Task: estimate the r2SCAN+D3(BJ) result for BiSb11Te12 [C2/m] (far pair).
Answer: pair interaction energy E_int (negative values indicate attraction) -0.003 eV

Task: estimate the HSE06 result for Ca₆HfSe₈ [Fm3̄m].
Answer: hole effective mass (harmonic mean over directions) 0.515 mₑ